Computed values

We ran ωB97X-D3(BJ) on the homogeneous gas reaction MoO2Br2 + HCOOH → MoO(HCOO)(OH)Br2 (addition route) and found that its Mo partial charge in the first reactant (Hirshfeld scheme) is 0.83 e, its H–O bond length (reacting bond, second reactant) is 0.97 Å and its Mayer bond order of the second reactant's reacting hydrogen–oxygen bond is 0.95. When gas-phase SiH2Cl2 activation by Mo(CH2CHCHCH2)2 through oxidative addition to yield Mo(CH2CHCHCH2)2(SiH2Cl)Cl is calculated with ωB97X-D3(BJ), the Mo partial charge in the first reactant (Hirshfeld scheme) is 0.45 e, the Si–Cl bond length (reacting bond, second reactant) is 2.04 Å, the Mayer bond order of the second reactant's reacting silicon–chlorine bond is 1.18 and the net atomic charge of Si in the second reactant from Hirshfeld analysis is 0.35 e.